Compound  Symmetry  Functional  Remark  Energy difference ΔE relative to the anatase polymorph [meV per atom]
fluorite TiO2  Fm-3m  DFT (LDA)  doubtful: it includes the strain energy of another functional's geometry  221.8